DFT results

compound & space group & method & remark & energy of mixing ΔE$_{mix}$ (reference states: Al$_{2}$PAs and Ga$_{2}$PAs, both in space group C2/m) [meV/atom] \\
\hline
Al$_{5}$Ga$_{3}$P$_{4}$As$_{4}$ & P1 & GFN1-xTB (tight binding) & doubtful: it includes the strain energy of another functional's geometry & -41.74 \\